Computed values

Task: estimate the WC result for CoFe [Cmm2] (ε_biax = +3% in the (010) plane).
Answer: calculated band gap 0.0 eV
Experiment gives unstrained CoFe (phase not stated) a band gap of 0 eV (metallic, no gap).

Q: What does PET-OMat-S (machine-learned potential) give for PtCu3 [Pm-3m] (on the lattice of PtNi3) (remark: without LO-TO splitting)?
A: The highest zone-center phonon frequency is 255 cm-1.

Q: What does PBEsol give for Ag2PdSn [Pm] (-0.8% uniaxial strain along [100])?
A: The density of states within about 0.2 eV of the Fermi level is 0.363 states/eV per atom, the energy relative to the unstrained cell is 0.307 meV/atom and the uniaxial stress, positive in tension is -0.658 GPa.

Task: estimate the LDA result for Na4Cl3Br [Pmmm].
Answer: calculated band gap 3.3 eV

Q: What does PBE+D3(BJ) give for Bi3SbTe6 [R3m] (-2% biaxial strain in the (0001) plane)?
A: The volume is 32 Å³/atom.

Task: estimate the PBE+D3(BJ) result for WSnSeTe3 [P3m1].
Answer: density 8.343 g/cm³, mean distance to the nearest neighbour 2.929 Å, lattice constant a 3.386 Å, lattice constant c 15.32 Å and mean distance from the Sn site to its 6 nearest neighbours 3.257 Å

Q: What does WC give for Ba2HfRuO6 [P4/mmm] (remark: not the ground state)?
A: The net magnetic moment is 0.1 μB/atom.

Task: estimate the PBE result for Sr2Pd5Cd5 [P-6m2] (ε_biax = -1.2% in the (0001) plane).
Answer: density of states within about 0.4 eV of the Fermi level 0.410 states/eV per atom, energy relative to the unstrained cell 2.572 meV/atom and mean in-plane stress, positive in tension -1.481 GPa